Compound, Symmetry, Functional, Remark, Excess enthalpy over a mechanical mixture of Cm Bi3SbS2Te4 and Cm Bi3SbS2Se4 [meV atom⁻¹]
monoclinic Bi3SbS2Te2Se2, Cm, HSE06+D3(BJ), doubtful: it includes the strain energy of another functional's geometry, -9.876